First-principles data

DFT-LDA run on PbCdSeTe (space group R3m), (11-20) slab, 4.4 Å thick film finished: valence band maximum below the vacuum level = 5.44 eV
MS2 run on PbF2 (space group R-3m), Bi substituting for Pb (Bi_{Pb}), 25% Bi doping, -3% biaxial strain in the (111) plane finished: calculated largest gap near E_F = 3.397 eV, calculated energy of the lowest unoccupied state relative to the highest occupied state = 0.000 eV [lab value: undoped PbF2 (cubic, Fm-3m): band gap 5.0 eV]
GGA-PBEsol run on Na3Ba3Bi2P (space group P-6) finished: electron effective mass = 0.10 m0
SevenNet-l3i5 (machine-learned potential) run on ScAlO3 (space group R3c) (remark: without LO-TO splitting) finished: highest phonon wavenumber at q = 0 (without LO–TO splitting) = 683 cm⁻¹